First-principles data

compound  symmetry  method  result  experiment
NbVP2  No. 164  DFT (PBEsol)  c13 165.6 GPa; c33 380.9 GPa; c44 225.0 GPa; unscreened plasma energy averaged over polarisation directions 3.148 eV; basal-plane Drude plasma energy ħω_p 3.089 eV; c-axis Drude plasma frequency 3.263 eV  -
InGa3Al4P8  R3m  DFT (PBEsol)  c13 43.63 GPa; c33 164.1 GPa; c44 39.80 GPa; ν_VRH 0.268; Vickers hardness (empirical model) 6.886 GPa; polycrystalline P-wave velocity 6.529 km/s  -
AuNaLi2O  No. 123  DFT (PBEsol)  c13 19.43 GPa; c33 82.96 GPa; c44 22.97 GPa; ν_VRH 0.259; polycrystalline P-wave velocity 3.776 km/s; polycrystalline transverse sound velocity 2.153 km/s  -
AuAg  P-6m2  r2SCAN meta-GGA  c13 95.30 GPa; c33 190.8 GPa; c44 26.74 GPa; ν_VRH 0.396; polycrystalline P-wave velocity 3.371 km/s; polycrystalline transverse sound velocity 1.399 km/s  -
titanium aluminide  No. 194  r2SCAN meta-GGA  c13 76.57 GPa; c33 238.8 GPa; c44 87.45 GPa; ν_VRH 0.301; polycrystalline P-wave velocity 6.985 km/s; polycrystalline transverse sound velocity 3.729 km/s  TiAl (γ, P4/mmm): Poisson's ratio 0.238
Al3GaIn2Sb6  No. 157  DFT (PBEsol)  c13 25.06 GPa; c33 101.5 GPa; c44 20.62 GPa; ν_VRH 0.279; Vickers hardness (empirical model) 3.886 GPa; polycrystalline P-wave velocity 4.095 km/s  -
Na2KAt3  P-3m1  DFT (PBEsol)  c13 11.20 GPa; c33 21.21 GPa; c44 10.15 GPa; ν_VRH 0.290; polycrystalline P-wave velocity 2.143 km/s; polycrystalline transverse sound velocity 1.165 km/s  -
AlPGeS  No. 156  rVV10  c13 15.27 GPa; c33 35.61 GPa; c44 10.73 GPa; ν_VRH 0.248  -